Compound, Space group, Method, Result
CsCeThTe6, Amm2, r2SCAN+rVV10, Ce magnetic moment 0.66 μ_B
KBa3RhO6, R-3c, DFT (r2SCAN), Rh magnetic moment 0.90 μ_B
RhPd5, P4/mmm, DFT (r2SCAN), Rh magnetic moment 1.32 μ_B
Pa2BrCl8, C2/m, r2SCAN+rVV10, Pa magnetic moment 0.43 μ_B